First-principles data

TiCd (P4/nmm)
functional: r²SCAN
degree of elongation of the equilibrium particle shape: 1
equilibrium crystal shape (ECS) flatness: 1.32
relative area of the most exposed facet family in the Wulff construction: 30 %
⟨γ⟩_Wulff: 1.27 J/m^2
formation energy of a 5 nm nanoparticle: 0.117 eV/atom
Wulff shape sphericity Ψ: 0.94

Sc5GeTe5 (C2/m)
functional: r²SCAN+rVV10
degree of elongation of the equilibrium particle shape: 1.12
equilibrium crystal shape (ECS) flatness: 1.09
relative area of the most exposed facet family in the Wulff construction: 36 %
⟨γ⟩_Wulff: 0.62 J/m^2
formation energy of a 5 nm nanoparticle: -1.206 eV/atom
Wulff shape sphericity Ψ: 0.83

LaZn5 (P6/mmm)
functional: r²SCAN+rVV10
degree of elongation of the equilibrium particle shape: 1.08
equilibrium crystal shape (ECS) flatness: 1
relative area of the most exposed facet family in the Wulff construction: 29 %
⟨γ⟩_Wulff: 1.36 J/m^2
formation energy of a 5 nm nanoparticle: -0.162 eV/atom
Wulff shape sphericity Ψ: 0.97

trirutile CoSb2O6
functional: r²SCAN
degree of elongation of the equilibrium particle shape: 1.18
equilibrium crystal shape (ECS) flatness: 1
relative area of the most exposed facet family in the Wulff construction: 54 %
⟨γ⟩_Wulff: 1.35 J/m^2
formation energy of a 5 nm nanoparticle: -1.394 eV/atom
Wulff shape sphericity Ψ: 0.94

YVO3 (Pnma)
functional: r²SCAN+rVV10
degree of elongation of the equilibrium particle shape: 1.02
equilibrium crystal shape (ECS) flatness: 1.05
⟨γ⟩_Wulff: 1.77 J/m^2
formation energy of a 5 nm nanoparticle: -3.208 eV/atom
Wulff shape sphericity Ψ: 0.94

GaHf4C3 (P63/mmc)
functional: r²SCAN
degree of elongation of the equilibrium particle shape: 1.14
equilibrium crystal shape (ECS) flatness: 1
⟨γ⟩_Wulff: 2.29 J/m^2
formation energy of a 5 nm nanoparticle: -0.717 eV/atom
Wulff shape sphericity Ψ: 0.91

Al3Zr2C4 (P63/mmc)
functional: r²SCAN+rVV10
degree of elongation of the equilibrium particle shape: 1
equilibrium crystal shape (ECS) flatness: 1.16
⟨γ⟩_Wulff: 2.32 J/m^2
formation energy of a 5 nm nanoparticle: -0.393 eV/atom

SrGe4O9 (P321)
functional: r²SCAN
degree of elongation of the equilibrium particle shape: 1
equilibrium crystal shape (ECS) flatness: 1.39
relative area of the most exposed facet family in the Wulff construction: 83 %
⟨γ⟩_Wulff: 0.913 J/m^2
formation energy of a 5 nm nanoparticle: -1.979 eV/atom
Wulff shape sphericity Ψ: 0.90